First-principles data

We ran scalar-relativistic r²SCAN on a single gas-phase pair of neutral Na and Ga atoms (lowest electronic state found) and found that its highest occupied orbital energy (0.15 Å apart) is -3.52 eV, its highest occupied orbital energy (0.2 Å apart) is -3.86 eV, its highest occupied orbital energy (0.25 Å apart) is -3.14 eV, its highest occupied orbital energy (0.3 Å apart) is -3.14 eV, its highest occupied orbital energy (0.35 Å apart) is -3.44 eV and its highest occupied orbital energy (0.4 Å apart) is -4.21 eV.
When a single gas-phase pair of neutral Ne and Na atoms (lowest electronic state found) is calculated with scalar-relativistic r²SCAN, the highest occupied orbital energy (1.4 Å apart) is -2.81 eV, the highest occupied orbital energy (1.5 Å apart) is -2.80 eV, the highest occupied orbital energy (1.6 Å apart) is -2.80 eV, the highest occupied orbital energy (1.8 Å apart) is -2.82 eV, the highest occupied orbital energy (2 Å apart) is -2.85 eV and the highest occupied orbital energy (2.2 Å apart) is -2.88 eV.
When a single gas-phase pair of neutral Be and Zr atoms (lowest electronic state found) is calculated with scalar-relativistic r²SCAN, the highest occupied orbital energy (0.1 Å apart) is -4.25 eV, the highest occupied orbital energy (0.125 Å apart) is -3.85 eV, the highest occupied orbital energy (0.15 Å apart) is -3.83 eV, the highest occupied orbital energy (0.2 Å apart) is -3.12 eV, the highest occupied orbital energy (0.25 Å apart) is -4.19 eV and the highest occupied orbital energy (0.3 Å apart) is -4.09 eV.
When a single gas-phase pair of neutral Tc and Pt atoms (lowest electronic state found) is calculated with scalar-relativistic r²SCAN, the highest occupied orbital energy (0.9 Å apart) is -4.74 eV, the highest occupied orbital energy (1 Å apart) is -3.96 eV, the highest occupied orbital energy (1.1 Å apart) is -4.12 eV, the highest occupied orbital energy (1.2 Å apart) is -3.37 eV, the highest occupied orbital energy (1.3 Å apart) is -3.56 eV and the highest occupied orbital energy (1.4 Å apart) is -3.63 eV.
When a single gas-phase pair of neutral B and I atoms (lowest electronic state found) is calculated with scalar-relativistic r²SCAN, the highest occupied orbital energy (1.1 Å apart) is -3.43 eV, the highest occupied orbital energy (1.2 Å apart) is -3.74 eV, the highest occupied orbital energy (1.3 Å apart) is -3.98 eV, the highest occupied orbital energy (1.4 Å apart) is -4.19 eV, the highest occupied orbital energy (1.5 Å apart) is -4.41 eV and the highest occupied orbital energy (1.6 Å apart) is -4.66 eV.
When a single gas-phase pair of neutral Sc and Zr atoms (lowest electronic state found) is calculated with scalar-relativistic r²SCAN, the highest occupied orbital energy (0.25 Å apart) is -3.95 eV, the highest occupied orbital energy (0.3 Å apart) is -5.21 eV, the highest occupied orbital energy (0.35 Å apart) is -4.54 eV, the highest occupied orbital energy (0.4 Å apart) is -4.47 eV, the highest occupied orbital energy (0.45 Å apart) is -4.21 eV and the highest occupied orbital energy (0.5 Å apart) is -3.94 eV.
When a single gas-phase pair of neutral K and Nb atoms (lowest electronic state found) is calculated with scalar-relativistic r²SCAN, the highest occupied orbital energy (2 Å apart) is -2.42 eV, the highest occupied orbital energy (2.2 Å apart) is -2.54 eV, the highest occupied orbital energy (2.4 Å apart) is -2.56 eV and the highest occupied orbital energy (2.6 Å apart) is -2.31 eV.
When an isolated pair of neutral Cr and Pd atoms (lowest electronic state found) is calculated with scalar-relativistic r²SCAN, the highest occupied orbital energy (1.2 Å apart) is -3.54 eV, the highest occupied orbital energy (1.3 Å apart) is -3.64 eV, the highest occupied orbital energy (1.4 Å apart) is -3.89 eV, the highest occupied orbital energy (1.5 Å apart) is -3.12 eV, the highest occupied orbital energy (1.6 Å apart) is -3.40 eV and the highest occupied orbital energy (1.8 Å apart) is -4.03 eV.
We ran scalar-relativistic r²SCAN on a single gas-phase pair of neutral Ar and Sr atoms (lowest electronic state found) and found that its highest occupied orbital energy (1.2 Å apart) is -3.15 eV, its highest occupied orbital energy (1.3 Å apart) is -3.25 eV, its highest occupied orbital energy (1.4 Å apart) is -3.26 eV, its highest occupied orbital energy (1.5 Å apart) is -3.15 eV, its highest occupied orbital energy (1.6 Å apart) is -3.10 eV and its highest occupied orbital energy (1.8 Å apart) is -3.07 eV.
When an isolated pair of neutral Te and Pb atoms (lowest electronic state found) is calculated with scalar-relativistic r²SCAN, the highest occupied orbital energy (1.5 Å apart) is -4.41 eV, the highest occupied orbital energy (1.6 Å apart) is -4.66 eV, the highest occupied orbital energy (1.8 Å apart) is -5.13 eV, the highest occupied orbital energy (2 Å apart) is -5.57 eV, the highest occupied orbital energy (2.2 Å apart) is -5.91 eV and the highest occupied orbital energy (2.4 Å apart) is -6.12 eV.
When an isolated pair of neutral Mg and Hg atoms (lowest electronic state found) is calculated with scalar-relativistic r²SCAN, the highest occupied orbital energy (0.6 Å apart) is -6.68 eV, the highest occupied orbital energy (0.7 Å apart) is -5.84 eV, the highest occupied orbital energy (0.8 Å apart) is -4.99 eV, the highest occupied orbital energy (0.9 Å apart) is -4.59 eV, the highest occupied orbital energy (1 Å apart) is -5.45 eV and the highest occupied orbital energy (1.1 Å apart) is -4.58 eV.
When a single gas-phase pair of neutral V and Se atoms (lowest electronic state found) is calculated with scalar-relativistic r²SCAN, the highest occupied orbital energy (0.6 Å apart) is -3.72 eV, the highest occupied orbital energy (0.7 Å apart) is -3.50 eV, the highest occupied orbital energy (0.8 Å apart) is -3.36 eV, the highest occupied orbital energy (0.9 Å apart) is -3.44 eV, the highest occupied orbital energy (1 Å apart) is -3.62 eV and the highest occupied orbital energy (1.1 Å apart) is -3.89 eV.